DFT results

DFT (r2SCAN) gives Na<sub>2</sub>Ti<sub>5</sub>Se<sub>8</sub> (C2/m) an energy above competing phases of 46 meV/atom and a states at Fermi level of 0.33 per eV per atom.